Relaxed structures from a DFT study of the reaction O-InMe2* + OH → O-InMe(OH)* + Me (ligand's substitution by a radical; following O-H* + InMe3 → O-InMe2* + CH4; the grafted In is bonded to one O and one OH of the surface) on hydroxylated bixbyite In2O3(111), with 3.4 bridging OH per nm²

They can include metastable forms and reference structures, such as a clean host or a free molecule. Learned potentials proposed many of the starting structures, and made any amorphous part.

A slab (C2H18In49O79, net moment 1 μB), relaxed in r2SCAN+rVV10 with the first 49 atoms held:
148
Lattice="14.3236 0 0 -7.1618 12.4046 0 0 0 27.5" pbc="T T F"
H 4.276 0.312 6.001
H 11.913 3.546 6
H 5.291 8.563 6
H 0.086 6.326 6.257
H -1.729 9.163 6.256
H 1.632 9.319 6.257
O 4.125 0.157 6.938
O 12.12 3.493 6.937
O 5.232 8.755 6.94
O -0.043 6.332 7.211
O 1.694 9.202 7.21
O -1.659 9.272 7.21
O 3.449 5.996 7.622
O -3.696 6.416 7.621
O 0.241 12.394 7.621
O 8.838 3.029 7.812
O 5.363 3.233 7.812
O 7.277 6.14 7.812
O 10.528 0.13 7.859
O 2.008 3.218 7.858
O 8.942 9.052 7.859
In -1.904 5.331 8.169
In 3.492 8.091 8.17
In -1.595 11.385 8.169
In 3.666 1.933 8.328
In 7.031 1.986 8.265
In 10.812 2.209 8.328
In 9.084 5.096 8.264
In 5.364 5.319 8.264
In 7 8.26 8.328
In -0.003 8.269 8.389
In 1.7 5.216 8.525
In -3.497 8.32 8.525
In 1.79 11.269 8.525
In 0.347 2.245 8.673
In -5.394 10.978 8.673
In 5.04 11.583 8.672
O 1.87 0.644 8.817
O 12.826 1.298 8.816
O 6.782 10.46 8.818
O -0.257 4.351 9.133
O 3.517 10.007 9.134
O -3.268 10.448 9.133
O 5.279 0.783 9.196
O 11.002 4.181 9.196
O 5.198 7.437 9.195
O -1.653 7.294 9.305
O 1.667 7.327 9.305
O -0.021 10.185 9.306
O 7.312 2.247 10.329
O 5.445 4.947 10.331
O 8.719 5.215 10.33
O 10.549 1.846 10.523
O 3.484 2.343 10.525
O 7.446 8.213 10.524
O 1.941 4.88 10.693
O -3.906 8.281 10.694
O 1.956 11.646 10.686
O 0.293 2.024 10.844
O -5.558 11.137 10.844
O 5.258 11.648 10.846
In 2.062 0.871 11.168
In 5.416 1.28 11.209
In 12.536 1.353 11.16
In 10.504 4.054 11.208
In 5.559 7.069 11.205
In 6.884 10.182 11.156
In -0.001 4.135 11.318
In -3.578 10.336 11.314
In 3.566 10.331 11.302
In 7.161 4.135 11.366
In 8.76 1.2 11.461
In 3.817 4.213 11.47
In 1.784 6.921 11.453
In 8.901 6.993 11.469
In -2.057 7.394 11.458
In 0.266 10.489 11.455
O -0.294 6.248 11.78
O 1.88 9.018 11.77
O -1.601 9.529 11.777
O 5.183 9.036 11.94
O -1.936 3.395 11.953
O -3.257 12.38 11.951
O 6.882 0.049 12.135
O 10.832 5.94 12.141
O 3.761 6.425 12.14
O 5.603 3.042 12.38
O 8.889 3.332 12.377
O 6.993 6.036 12.378
O 1.661 0.975 13.295
O 12.652 0.957 13.291
O 7.182 10.46 13.287
O 9.141 0.849 13.463
O 0.264 3.939 13.503
O 3.326 4.067 13.472
O 9.003 7.494 13.48
O -3.875 10.198 13.491
O 3.574 10.655 13.466
O 1.493 6.974 13.816
O -1.861 7.623 13.812
O 0.374 10.207 13.817
In 2.106 9.075 13.948
In -0.349 6.025 13.959
In -1.766 9.691 13.956
In -1.684 3.046 14.129
In 5.352 9.45 14.09
In -3.683 12.338 14.127
In 7.159 12.391 14.191
In 7.34 0.002 14.327
In 3.501 6.051 14.332
In 10.651 6.348 14.333
In 10.859 0.165 14.431
In 8.974 2.948 14.448
In 7.289 6.29 14.447
In 1.891 2.915 14.475
In 5.238 3.162 14.452
In 8.756 9.318 14.473
O -2.009 5.053 14.782
O 3.793 8.153 14.796
O -1.778 11.615 14.774
O 7.063 2.118 14.901
O 8.961 5.047 14.896
O 5.474 5.24 14.905
O 3.684 1.836 15.047
O 10.899 2.254 15.06
O 6.899 8.313 15.07
O 0.054 1.908 15.398
O -5.512 11.398 15.378
O 5.452 11.451 15.365
O 2.187 4.782 15.707
O -4.124 8.115 15.7
O 1.956 11.909 15.729
H 0.053 1.668 16.337
H -5.706 11.607 16.312
H 2.376 4.732 16.648
H 1.875 12.285 16.612
H -4.155 8.027 16.656
H 6.297 8.889 16.835
In 5.488 11.448 17.389
O -6.966 12.28 17.595
H 4.73 8.737 17.832
C 5.765 9.056 17.784
H 0.478 0.053 18.496
H 3.06 11.161 18.541
H 10.732 0.471 18.6
H 6.32 9.05 18.716
C 3.877 11.842 18.766
H 4.218 11.709 19.79

A slab (C2H18In49O79, net moment 1 μB), relaxed in r2SCAN+rVV10 with the first 49 atoms held:
148
Lattice="14.3236 0 0 -7.1618 12.4046 0 0 0 27.5" pbc="T T F"
H 4.276 0.312 6.001
H 11.913 3.546 6
H 5.291 8.563 6
H 0.086 6.326 6.257
H -1.729 9.163 6.256
H 1.632 9.319 6.257
O 4.125 0.157 6.938
O 12.12 3.493 6.937
O 5.232 8.755 6.94
O -0.043 6.332 7.211
O 1.694 9.202 7.21
O -1.659 9.272 7.21
O 3.449 5.996 7.622
O -3.696 6.416 7.621
O 0.241 12.394 7.621
O 8.838 3.029 7.812
O 5.363 3.233 7.812
O 7.277 6.14 7.812
O 10.528 0.13 7.859
O 2.008 3.218 7.858
O 8.942 9.052 7.859
In -1.904 5.331 8.169
In 3.492 8.091 8.17
In -1.595 11.385 8.169
In 3.666 1.933 8.328
In 7.031 1.986 8.265
In 10.812 2.209 8.328
In 9.084 5.096 8.264
In 5.364 5.319 8.264
In 7 8.26 8.328
In -0.003 8.269 8.389
In 1.7 5.216 8.525
In -3.497 8.32 8.525
In 1.79 11.269 8.525
In 0.347 2.245 8.673
In -5.394 10.978 8.673
In 5.04 11.583 8.672
O 1.87 0.644 8.817
O 12.826 1.298 8.816
O 6.782 10.46 8.818
O -0.257 4.351 9.133
O 3.517 10.007 9.134
O -3.268 10.448 9.133
O 5.279 0.783 9.196
O 11.002 4.181 9.196
O 5.198 7.437 9.195
O -1.653 7.294 9.305
O 1.667 7.327 9.305
O -0.021 10.185 9.306
O 7.32 2.245 10.334
O 5.454 4.943 10.331
O 8.72 5.218 10.339
O 10.554 1.846 10.532
O 3.48 2.341 10.53
O 7.451 8.2 10.519
O 1.939 4.878 10.693
O -3.91 8.277 10.702
O 1.945 11.658 10.678
O 0.287 2.018 10.849
O -5.542 11.142 10.833
O 5.26 11.649 10.842
In 6.9 10.184 11.12
In 2.056 0.871 11.189
In 5.419 1.282 11.211
In 12.534 1.34 11.188
In 10.505 4.053 11.213
In 5.561 7.055 11.196
In -0.002 4.128 11.319
In -3.565 10.341 11.308
In 3.549 10.348 11.281
In 7.168 4.133 11.375
In 8.768 1.202 11.486
In 3.818 4.213 11.466
In 1.779 6.921 11.45
In 8.895 6.994 11.491
In -2.061 7.392 11.462
In 0.265 10.493 11.454
O -0.3 6.24 11.778
O 1.876 9.019 11.76
O -1.592 9.523 11.769
O 5.174 9.04 11.871
O -1.938 3.382 11.971
O -3.257 12.388 11.961
O 6.888 0.055 12.144
O 3.759 6.423 12.127
O 10.808 5.948 12.162
O 5.607 3.045 12.381
O 8.895 3.331 12.392
O 6.979 6.037 12.402
O 7.232 10.419 13.23
O 12.657 0.911 13.336
O 1.636 0.957 13.323
O 3.554 10.675 13.431
O 9.166 0.84 13.49
O 0.276 3.937 13.496
O 3.342 4.075 13.474
O 8.927 7.492 13.528
O -3.838 10.178 13.466
O 1.49 6.98 13.814
O -1.862 7.613 13.805
O 0.376 10.204 13.809
In 2.109 9.082 13.937
In -0.347 6.017 13.959
In 5.341 9.483 13.956
In -1.752 9.685 13.954
In -1.673 3.024 14.141
In -3.674 12.335 14.138
In 7.348 0.002 14.333
In 3.497 6.057 14.321
In 7.151 12.327 14.254
In 10.65 6.341 14.35
In 10.882 0.124 14.504
In 1.899 2.91 14.464
In 8.994 2.933 14.464
In 5.25 3.171 14.454
In 7.287 6.302 14.479
In 8.795 9.347 14.473
O 3.829 8.157 14.722
O -2.005 5.039 14.779
O -1.769 11.611 14.777
O 7.07 2.124 14.897
O 8.962 5.046 14.908
O 5.483 5.265 14.916
O 3.695 1.845 15.034
O 10.917 2.233 15.085
O 6.878 8.45 15.229
O -5.451 11.398 15.345
O 0.029 1.922 15.407
O 5.554 11.223 15.379
O 2.187 4.782 15.695
O -4.089 8.124 15.683
O 1.962 11.861 15.718
H -5.616 11.278 16.317
H -0.075 1.892 16.365
H 2.36 4.75 16.64
H -4.129 8.061 16.64
H 1.906 12.119 16.643
In 6.068 9.768 16.871
O 7.837 10.577 17.547
H 11.952 0.481 17.619
H 3.695 8.807 17.69
H 4.936 7.55 17.853
C 4.704 8.598 18.04
H 3.772 11.466 18.277
C 4.664 12.074 18.32
H 8.125 10.295 18.418
H 4.793 8.825 19.101
H 5.336 11.978 19.159

A slab (C2H18In49O79, net moment 1 μB), relaxed in r2SCAN+rVV10 with the first 49 atoms held:
148
Lattice="14.3236 0 0 -7.1618 12.4046 0 0 0 27.5" pbc="T T F"
H 4.276 0.312 6.001
H 11.913 3.546 6
H 5.291 8.563 6
H 0.086 6.326 6.257
H -1.729 9.163 6.256
H 1.632 9.319 6.257
O 4.125 0.157 6.938
O 12.12 3.493 6.937
O 5.232 8.755 6.94
O -0.043 6.332 7.211
O 1.694 9.202 7.21
O -1.659 9.272 7.21
O 3.449 5.996 7.622
O -3.696 6.416 7.621
O 0.241 12.394 7.621
O 8.838 3.029 7.812
O 5.363 3.233 7.812
O 7.277 6.14 7.812
O 10.528 0.13 7.859
O 2.008 3.218 7.858
O 8.942 9.052 7.859
In -1.904 5.331 8.169
In 3.492 8.091 8.17
In -1.595 11.385 8.169
In 3.666 1.933 8.328
In 7.031 1.986 8.265
In 10.812 2.209 8.328
In 9.084 5.096 8.264
In 5.364 5.319 8.264
In 7 8.26 8.328
In -0.003 8.269 8.389
In 1.7 5.216 8.525
In -3.497 8.32 8.525
In 1.79 11.269 8.525
In 0.347 2.245 8.673
In -5.394 10.978 8.673
In 5.04 11.583 8.672
O 1.87 0.644 8.817
O 12.826 1.298 8.816
O 6.782 10.46 8.818
O -0.257 4.351 9.133
O 3.517 10.007 9.134
O -3.268 10.448 9.133
O 5.279 0.783 9.196
O 11.002 4.181 9.196
O 5.198 7.437 9.195
O -1.653 7.294 9.305
O 1.667 7.327 9.305
O -0.021 10.185 9.306
O 7.325 2.226 10.341
O 5.445 4.941 10.33
O 8.723 5.186 10.34
O 10.54 1.833 10.548
O 3.477 2.353 10.522
O 7.449 8.202 10.521
O 1.941 4.888 10.685
O -3.901 8.277 10.695
O 1.955 11.653 10.708
O 0.299 2.03 10.836
O -5.547 11.14 10.829
O 5.26 11.645 10.841
In 12.548 1.357 11.143
In 2.056 0.871 11.163
In 5.39 1.311 11.187
In 10.501 4.033 11.213
In 5.564 7.075 11.212
In 6.895 10.178 11.162
In 0.001 4.146 11.309
In -3.579 10.337 11.314
In 3.576 10.334 11.316
In 7.157 4.118 11.365
In 0.265 10.483 11.438
In 8.772 1.183 11.539
In 3.809 4.229 11.472
In 1.78 6.928 11.452
In 8.904 6.978 11.467
In -2.061 7.39 11.46
O -0.291 6.262 11.769
O 1.857 9.033 11.774
O -1.59 9.541 11.79
O -1.924 3.401 11.934
O 5.189 9.045 11.96
O -3.256 12.388 11.95
O 6.859 0.056 12.089
O 10.835 5.919 12.133
O 3.757 6.433 12.13
O 5.593 3.042 12.388
O 8.883 3.255 12.393
O 6.994 6.017 12.375
O 1.644 0.977 13.285
O 12.666 0.965 13.25
O 7.265 10.448 13.253
O 0.28 3.975 13.475
O 3.304 4.081 13.473
O 9.025 7.47 13.469
O -3.876 10.187 13.479
O 3.541 10.672 13.475
O 9.061 0.733 13.661
O 1.485 6.999 13.803
O -1.863 7.624 13.79
In 2.1 9.089 13.94
O 0.365 10.262 13.919
In -0.343 6.04 13.954
In -1.786 9.681 13.969
In -1.651 3.068 14.113
In 5.384 9.46 14.131
In -3.741 12.342 14.113
In 7.116 0.083 14.208
In 7.16 12.377 14.197
In 3.49 6.074 14.338
In 10.653 6.336 14.33
In 10.981 0.185 14.403
In 7.274 6.296 14.45
In 1.86 2.927 14.489
In 8.943 2.957 14.476
In 5.177 3.197 14.455
In 8.752 9.292 14.458
O -1.995 5.072 14.783
O 3.787 8.165 14.774
O -1.856 11.616 14.788
O 7.002 2.138 14.894
O 8.94 5.045 14.897
O 5.454 5.254 14.896
O 3.652 1.841 15.042
O 10.889 2.322 14.952
O 6.919 8.294 15.053
O 5.571 11.359 15.248
O 0 1.949 15.34
O -5.471 11.411 15.387
O 2.17 4.804 15.693
O -4.082 8.13 15.683
H -0.187 1.665 16.271
H -5.527 11.6 16.332
O 3.307 12.316 16.526
H 2.282 4.799 16.647
H -4.188 8.007 16.631
H 10.352 0.832 16.793
In 5.134 11.466 17.295
O 13.693 0.575 17.542
H 5.53 8.825 17.491
C 5.078 9.517 18.204
H -0.496 0.866 18.447
H 4.043 9.233 18.387
H 5.633 9.509 19.14
H 11.281 1.109 19.344
H 3.112 11.952 19.46
C 11.206 0.068 19.624
H 4.761 12.06 20.319

A slab (CH15In49O79), relaxed in r2SCAN+rVV10 with the first 49 atoms held:
144
Lattice="14.3236 0 0 -7.1618 12.4046 0 0 0 27.5" pbc="T T F"
H 4.276 0.312 6.001
H 11.913 3.546 6
H 5.291 8.563 6
H 0.086 6.326 6.257
H -1.729 9.163 6.256
H 1.632 9.319 6.257
O 4.125 0.157 6.938
O 12.12 3.493 6.937
O 5.232 8.755 6.94
O -0.043 6.332 7.211
O 1.694 9.202 7.21
O -1.659 9.272 7.21
O 3.449 5.996 7.622
O -3.696 6.416 7.621
O 0.241 12.394 7.621
O 8.838 3.029 7.812
O 5.363 3.233 7.812
O 7.277 6.14 7.812
O 10.528 0.13 7.859
O 2.008 3.218 7.858
O 8.942 9.052 7.859
In -1.904 5.331 8.169
In 3.492 8.091 8.17
In -1.595 11.385 8.169
In 3.666 1.933 8.328
In 7.031 1.986 8.265
In 10.812 2.209 8.328
In 9.084 5.096 8.264
In 5.364 5.319 8.264
In 7 8.26 8.328
In -0.003 8.269 8.389
In 1.7 5.216 8.525
In -3.497 8.32 8.525
In 1.79 11.269 8.525
In 0.347 2.245 8.673
In -5.394 10.978 8.673
In 5.04 11.583 8.672
O 1.87 0.644 8.817
O 12.826 1.298 8.816
O 6.782 10.46 8.818
O -0.257 4.351 9.133
O 3.517 10.007 9.134
O -3.268 10.448 9.133
O 5.279 0.783 9.196
O 11.002 4.181 9.196
O 5.198 7.437 9.195
O -1.653 7.294 9.305
O 1.667 7.327 9.305
O -0.021 10.185 9.306
O 7.324 2.226 10.34
O 5.444 4.941 10.33
O 8.723 5.186 10.34
O 10.54 1.833 10.549
O 3.477 2.354 10.521
O 7.449 8.203 10.522
O 1.942 4.889 10.685
O -3.901 8.276 10.694
O 1.955 11.654 10.709
O 0.299 2.03 10.836
O -5.548 11.14 10.83
O 5.26 11.645 10.841
In 12.548 1.355 11.145
In 2.055 0.871 11.163
In 5.389 1.311 11.187
In 10.502 4.032 11.213
In 5.564 7.075 11.212
In 6.896 10.179 11.162
In 0.002 4.146 11.309
In -3.578 10.336 11.313
In 3.575 10.336 11.317
In 7.157 4.118 11.365
In 0.265 10.483 11.439
In 8.77 1.183 11.538
In 3.809 4.228 11.472
In 1.78 6.929 11.451
In 8.904 6.978 11.466
In -2.061 7.389 11.46
O -0.29 6.262 11.77
O 1.859 9.034 11.775
O -1.59 9.541 11.789
O -1.923 3.398 11.934
O -3.258 12.388 11.949
O 5.189 9.045 11.959
O 6.857 0.056 12.089
O 10.836 5.918 12.132
O 3.758 6.434 12.132
O 5.592 3.043 12.387
O 8.882 3.256 12.391
O 6.995 6.018 12.374
O 1.642 0.979 13.287
O 12.665 0.958 13.254
O 7.264 10.451 13.254
O 0.28 3.974 13.475
O 3.302 4.081 13.473
O 9.027 7.469 13.468
O -3.876 10.186 13.476
O 3.545 10.675 13.478
O 9.057 0.732 13.658
O 1.487 7.001 13.802
O -1.861 7.623 13.79
In 2.1 9.091 13.941
O 0.365 10.264 13.916
In -0.34 6.04 13.956
In -1.788 9.679 13.97
In -1.65 3.069 14.113
In 5.386 9.453 14.128
In -3.74 12.343 14.11
In 7.114 0.083 14.207
In 7.161 12.378 14.2
In 3.489 6.075 14.335
In 10.654 6.336 14.33
In 10.975 0.191 14.402
In 7.274 6.295 14.45
In 1.859 2.928 14.492
In 8.938 2.959 14.475
In 5.175 3.199 14.455
In 8.754 9.291 14.455
O -1.993 5.074 14.782
O 3.786 8.167 14.777
O -1.857 11.615 14.787
O 6.998 2.139 14.89
O 10.886 2.328 14.939
O 8.94 5.046 14.895
O 5.452 5.256 14.895
O 3.652 1.841 15.04
O 6.921 8.294 15.048
O -0.007 1.944 15.344
O 5.578 11.345 15.259
O -5.466 11.411 15.387
O 2.165 4.804 15.69
O -4.079 8.133 15.681
H -0.219 1.689 16.278
H -5.487 11.592 16.334
O 3.31 12.357 16.529
H 2.268 4.803 16.646
H -4.182 8.013 16.629
H 10.389 0.883 16.779
In 5.123 11.481 17.277
O 13.563 0.669 17.574
H 5.048 8.883 17.906
H 13.695 0.947 18.484
C 4.876 9.763 18.524
H 3.859 9.744 18.91
H 5.583 9.774 19.352

A slab (CH15In49O79), relaxed in r2SCAN+rVV10 with the first 49 atoms held:
144
Lattice="14.3236 0 0 -7.1618 12.4046 0 0 0 27.5" pbc="T T F"
H 4.276 0.312 6.001
H 11.913 3.546 6
H 5.291 8.563 6
H 0.086 6.326 6.257
H -1.729 9.163 6.256
H 1.632 9.319 6.257
O 4.125 0.157 6.938
O 12.12 3.493 6.937
O 5.232 8.755 6.94
O -0.043 6.332 7.211
O 1.694 9.202 7.21
O -1.659 9.272 7.21
O 3.449 5.996 7.622
O -3.696 6.416 7.621
O 0.241 12.394 7.621
O 8.838 3.029 7.812
O 5.363 3.233 7.812
O 7.277 6.14 7.812
O 10.528 0.13 7.859
O 2.008 3.218 7.858
O 8.942 9.052 7.859
In -1.904 5.331 8.169
In 3.492 8.091 8.17
In -1.595 11.385 8.169
In 3.666 1.933 8.328
In 7.031 1.986 8.265
In 10.812 2.209 8.328
In 9.084 5.096 8.264
In 5.364 5.319 8.264
In 7 8.26 8.328
In -0.003 8.269 8.389
In 1.7 5.216 8.525
In -3.497 8.32 8.525
In 1.79 11.269 8.525
In 0.347 2.245 8.673
In -5.394 10.978 8.673
In 5.04 11.583 8.672
O 1.87 0.644 8.817
O 12.826 1.298 8.816
O 6.782 10.46 8.818
O -0.257 4.351 9.133
O 3.517 10.007 9.134
O -3.268 10.448 9.133
O 5.279 0.783 9.196
O 11.002 4.181 9.196
O 5.198 7.437 9.195
O -1.653 7.294 9.305
O 1.667 7.327 9.305
O -0.021 10.185 9.306
O 7.324 2.226 10.34
O 5.444 4.942 10.33
O 8.723 5.187 10.34
O 10.54 1.833 10.549
O 3.476 2.353 10.521
O 7.449 8.203 10.522
O 1.942 4.889 10.685
O -3.901 8.276 10.694
O 1.955 11.653 10.709
O 0.299 2.03 10.836
O -5.548 11.14 10.83
O 5.26 11.645 10.841
In 12.548 1.355 11.145
In 2.055 0.871 11.163
In 5.389 1.311 11.187
In 10.502 4.032 11.213
In 5.564 7.075 11.212
In 6.895 10.179 11.162
In 0.002 4.146 11.308
In -3.579 10.336 11.313
In 3.576 10.336 11.317
In 7.157 4.119 11.365
In 0.265 10.483 11.439
In 8.77 1.183 11.538
In 3.809 4.228 11.472
In 1.781 6.929 11.451
In 8.905 6.978 11.466
In -2.061 7.389 11.46
O -0.29 6.262 11.77
O 1.86 9.034 11.775
O -1.59 9.54 11.789
O -1.923 3.398 11.934
O -3.259 12.389 11.95
O 5.189 9.045 11.96
O 6.856 0.056 12.088
O 10.837 5.918 12.132
O 3.758 6.434 12.132
O 5.591 3.043 12.387
O 8.882 3.256 12.391
O 6.995 6.017 12.375
O 1.641 0.98 13.288
O 12.665 0.958 13.253
O 7.264 10.452 13.255
O 0.281 3.974 13.473
O 3.302 4.081 13.473
O 9.028 7.468 13.468
O -3.876 10.185 13.475
O 3.545 10.675 13.479
O 9.057 0.733 13.657
O 1.487 7.001 13.802
O -1.861 7.623 13.789
In 2.1 9.091 13.941
O 0.365 10.263 13.916
In -0.34 6.04 13.956
In -1.787 9.68 13.969
In -1.649 3.069 14.112
In 5.385 9.454 14.13
In -3.74 12.343 14.11
In 7.114 0.083 14.207
In 7.16 12.377 14.202
In 3.489 6.075 14.334
In 10.655 6.336 14.331
In 10.974 0.191 14.401
In 1.859 2.927 14.49
In 8.937 2.96 14.474
In 5.175 3.198 14.454
In 7.274 6.294 14.45
In 8.754 9.291 14.455
O -1.993 5.073 14.781
O 3.786 8.166 14.779
O -1.857 11.615 14.787
O 6.998 2.139 14.889
O 10.886 2.329 14.935
O 8.94 5.045 14.899
O 5.452 5.255 14.893
O 3.651 1.841 15.04
O 6.921 8.293 15.047
O -0.009 1.944 15.343
O 5.577 11.348 15.26
O -5.466 11.411 15.388
O 2.162 4.804 15.689
O -4.08 8.132 15.682
H -0.224 1.693 16.277
H -5.486 11.591 16.335
O 3.306 12.366 16.529
H 2.262 4.803 16.644
H -4.185 8.011 16.63
H 10.392 0.894 16.773
In 5.118 11.489 17.279
O 13.55 0.684 17.577
H 4.645 8.927 17.856
H 13.678 0.964 18.486
C 4.886 9.762 18.513
H 5.812 9.548 19.043
H 4.08 9.914 19.228

A slab (CH15In49O79), relaxed in r2SCAN+rVV10 with the first 49 atoms held:
144
Lattice="14.3236 0 0 -7.1618 12.4046 0 0 0 27.5" pbc="T T F"
H 4.276 0.312 6.001
H 11.913 3.546 6
H 5.291 8.563 6
H 0.086 6.326 6.257
H -1.729 9.163 6.256
H 1.632 9.319 6.257
O 4.125 0.157 6.938
O 12.12 3.493 6.937
O 5.232 8.755 6.94
O -0.043 6.332 7.211
O 1.694 9.202 7.21
O -1.659 9.272 7.21
O 3.449 5.996 7.622
O -3.696 6.416 7.621
O 0.241 12.394 7.621
O 8.838 3.029 7.812
O 5.363 3.233 7.812
O 7.277 6.14 7.812
O 10.528 0.13 7.859
O 2.008 3.218 7.858
O 8.942 9.052 7.859
In -1.904 5.331 8.169
In 3.492 8.091 8.17
In -1.595 11.385 8.169
In 3.666 1.933 8.328
In 7.031 1.986 8.265
In 10.812 2.209 8.328
In 9.084 5.096 8.264
In 5.364 5.319 8.264
In 7 8.26 8.328
In -0.003 8.269 8.389
In 1.7 5.216 8.525
In -3.497 8.32 8.525
In 1.79 11.269 8.525
In 0.347 2.245 8.673
In -5.394 10.978 8.673
In 5.04 11.583 8.672
O 1.87 0.644 8.817
O 12.826 1.298 8.816
O 6.782 10.46 8.818
O -0.257 4.351 9.133
O 3.517 10.007 9.134
O -3.268 10.448 9.133
O 5.279 0.783 9.196
O 11.002 4.181 9.196
O 5.198 7.437 9.195
O -1.653 7.294 9.305
O 1.667 7.327 9.305
O -0.021 10.185 9.306
O 7.322 2.231 10.34
O 5.444 4.941 10.332
O 8.723 5.186 10.34
O 10.538 1.835 10.544
O 3.475 2.354 10.525
O 7.451 8.206 10.523
O 1.944 4.89 10.685
O -3.901 8.276 10.693
O 1.956 11.653 10.708
O 0.298 2.03 10.836
O -5.551 11.139 10.833
O 5.261 11.644 10.839
In 12.546 1.354 11.137
In 2.051 0.871 11.169
In 5.385 1.313 11.186
In 10.5 4.036 11.211
In 5.565 7.077 11.214
In 6.894 10.18 11.172
In 0.004 4.148 11.306
In -3.578 10.335 11.312
In 3.579 10.327 11.313
In 7.157 4.12 11.369
In 0.267 10.481 11.439
In 8.768 1.186 11.528
In 3.809 4.229 11.477
In 1.781 6.93 11.454
In 8.904 6.979 11.465
In -2.06 7.389 11.459
O -0.29 6.262 11.77
O 1.861 9.033 11.777
O -1.59 9.538 11.788
O -1.925 3.399 11.928
O -3.263 12.389 11.949
O 5.197 9.044 11.967
O 6.854 0.056 12.082
O 10.836 5.92 12.131
O 3.758 6.433 12.133
O 5.595 3.04 12.393
O 8.888 3.259 12.396
O 6.996 6.018 12.375
O 12.65 0.961 13.245
O 1.632 0.976 13.296
O 7.249 10.467 13.275
O 0.284 3.975 13.467
O 3.305 4.083 13.479
O 9.026 7.468 13.469
O -3.877 10.181 13.471
O 3.554 10.669 13.463
O 9.054 0.748 13.643
O 1.486 7.005 13.804
O -1.859 7.62 13.794
In 2.102 9.098 13.949
O 0.365 10.269 13.905
In -0.338 6.036 13.956
In -1.786 9.677 13.967
In -1.651 3.061 14.094
In -3.744 12.341 14.106
In 7.112 0.082 14.198
In 5.381 9.47 14.153
In 7.144 12.391 14.217
In 3.491 6.079 14.338
In 10.655 6.336 14.33
In 10.956 0.178 14.385
In 1.859 2.932 14.497
In 8.951 2.954 14.48
In 5.178 3.196 14.46
In 7.275 6.295 14.451
In 8.753 9.291 14.455
O -1.998 5.06 14.768
O 3.786 8.169 14.778
O -1.859 11.613 14.783
O 7.007 2.133 14.902
O 8.945 5.04 14.893
O 5.456 5.254 14.895
O 3.652 1.838 15.038
O 10.901 2.296 14.995
O 6.921 8.296 15.045
O -0.008 1.947 15.342
O 5.552 11.392 15.296
O -5.455 11.404 15.392
O 2.162 4.805 15.687
O -4.081 8.13 15.682
H -0.405 1.796 16.245
H -5.385 11.541 16.343
O 3.058 12.01 16.386
H 2.216 4.822 16.646
H -4.188 8.003 16.629
H 9.707 0.318 16.783
H 12.005 1.825 16.936
In 4.997 11.735 17.291
O 12.71 1.312 17.363
H 5.293 9.245 18.215
C 5.288 10.199 18.739
H 6.236 10.338 19.254
H 4.479 10.217 19.466
